Within r²SCAN+U, ErMnO3 (space group Pnma) is found to have a ratio of bulk modulus to shear modulus of 2.26, a longitudinal wave velocity of 5.97 km s⁻¹, a shear sound velocity of 3.15 km s⁻¹, an average speed of sound of 3.52 km s⁻¹, a θ_Debye of 470 K and a minimum phonon thermal conductivity of 1.4 W/(m K).
BaMgAu4Sn2 (space group R-3m, no. 166) was studied in r2SCAN, where its real permittivity ε′ at 633 nm equals -7.4 and its Im(ε) at 633 nm equals 17.
CaPdGa2 (space group Cmcm, no. 63) was studied in r2SCAN, where its N(EF) equals 0.41 per eV per atom.
Within r²SCAN+rVV10, CsTlB2I8 (space group R-3) is found to have a volume per atom of 39.1 Å^3/atom.
Within r2SCAN, YNiAl2 (space group Pnma, no. 62) is found to have a closest Ni–Al contact distance of 2.42 Å and a closest Y–Ni contact distance of 2.84 Å.
Within r²SCAN+U, Ba4NpHf3O12 (space group Im-3m) is found to have a ΔEf of -3.64 eV/atom.
Within r2SCAN, Zr2TiGe2 (space group P4/mbm, no. 127) is found to have a ΔEf of -0.85 eV/atom.
Ba2Ag3Sb5 (space group C2/c) was studied in r²SCAN+rVV10, where its Sb 5p PDOS per atom integrated over occupied states equals 3.8 and its antimony 5p band centre (filled states only, Fermi level at zero) equals -2.85 eV.
Within r2SCAN, Ba2MnSe3 (space group Pnma, no. 62) is found to have a mean-field estimate of the ordering temperature of 132 K, a Curie–Weiss temperature of -163 K and a bandwidth of the spin-wave dispersion of 15 meV. Experiment gives it a Curie-Weiss temperature of -150 K (from data above 300 K, magnetic susceptibility).
Within r2SCAN, Sc3Ir2Au (space group P4/mmm, no. 123) is found to have a volume per atom of 17.5 Å^3/atom.
Within r²SCAN shifted to the HSE06 gap, LiBiGe2O6 (space group C2/c, no. 15) is found to have a direct absorption edge (α = 1 μm⁻¹) of 4.26 eV, a calculated onset energy in excess of the band gap Eg of 0.17 eV, a direct absorption edge (α = 10 μm⁻¹) of 4.83 eV, a direct absorption coefficient at 589 nm of 0.00 per μm and a η_max of an ideal 0.5 μm thick solar cell (direct transitions only) of 0.0 %.
Within r2SCAN, BaSrNb4O12 (space group P4/mmm, no. 123) is found to have a volume per atom of 14.0 Å^3/atom.
Ca5Pd2Sb (space group I4/mcm) was studied in r2SCAN, where its average interband contribution to Im(ε) in the 800–2500 nm range equals 24.
AgZn(SO4)2 (space group C2/m) was studied in r2SCAN, where its Curie–Weiss temperature equals -103 K.
Within r2SCAN, CaGa6 (space group P4/mmm) is found to have a plasma frequency ωp of 5.36 eV, a root-mean-square Fermi velocity of 9.23 ×10⁵ m/s, a ρλ of 16.5 ×10⁻¹⁶ Ω m², a minimum unscreened plasma frequency of 3.03 eV, a maximum Drude plasma frequency of 6.21 eV and a ρλ product along the best axis of 12.6 ×10⁻¹⁶ Ω m².
CaCuP2O7 (space group P-1, no. 2) was studied in r²SCAN+U, where its mean net atomic charge of Ca from Bader analysis equals 1.68 e, its mean net atomic charge of Cu from Bader analysis equals 1.34 e, its mean net atomic charge of P from Bader analysis equals 3.88 e and its mean net atomic charge of O from Bader analysis equals -1.54 e.
Y8Pt3Se4S (space group R-3m, no. 166) was studied in r2SCAN, where its unscreened Drude ħω_p equals 2.46 eV, its minimum unscreened plasma energy over polarizations equals 2.28 eV, its lowest plasmon energy ħω_pl equals 12.21 eV, its solar absorptivity of the opaque material equals 59 %, its T_lum (film thickness 10 nm) equals 64 % and its width of the hyperbolic region equals 0.00 eV.
Within r2SCAN, Ti2Pd6Cu (space group Fmmm, no. 69) is found to have a Ti 3d PDOS per atom integrated over occupied states of 2.7, a titanium 3d band centre (filled states only, Fermi level at zero) of -3.08 eV, a Pd 4d PDOS per atom integrated over occupied states of 9.3, a palladium 4d band centre (filled states only, Fermi level at zero) of -3.50 eV, a Cu 3d PDOS per atom integrated over occupied states of 9.7 and a copper 3d band centre (filled states only, Fermi level at zero) of -3.22 eV.
Hf2ZrTiN4 (space group P2/m, no. 10) was studied in r2SCAN, where its stiffness coefficient c46 equals 40.4 GPa.
Mn4FeCo3 (space group Immm, no. 71) was studied in r2SCAN (remark: metallic, and in good metals electrons carry most of the heat), where its ratio of bulk modulus to shear modulus equals 1.61, its longitudinal wave velocity equals 5.95 km s⁻¹, its shear sound velocity equals 3.47 km s⁻¹, its average speed of sound equals 3.85 km s⁻¹, its θ_Debye equals 499 K and its minimum phonon thermal conductivity equals 1.4 W/(m K).
Within r2SCAN, Hf2Zr3Ga3 (space group P6_3/mcm, no. 193) is found to have a volume per atom of 20.1 Å^3/atom.
Sc3Ir7B2 (space group Cmmm) was studied in r2SCAN, where its mean net atomic charge of Sc from Bader analysis equals 1.69 e, its mean net atomic charge of Ir from Bader analysis equals -0.76 e and its mean net atomic charge of B from Bader analysis equals 0.13 e.
YMg4Pt (space group Pmma, no. 51) was studied in r2SCAN, where its stiffness coefficient c44 equals 43.5 GPa, its stiffness coefficient c55 equals 34.3 GPa and its stiffness coefficient c66 equals 52.9 GPa.
Within r2SCAN, MoMnB2 (space group Amm2, no. 38) is found to have a plasma frequency ωp of 2.27 eV, a root-mean-square Fermi velocity of 2.94 ×10⁵ m/s, a ρλ of 30.9 ×10⁻¹⁶ Ω m², a minimum unscreened plasma frequency of 2.18 eV, a maximum Drude plasma frequency of 2.38 eV and a ρλ product along the best axis of 27.8 ×10⁻¹⁶ Ω m².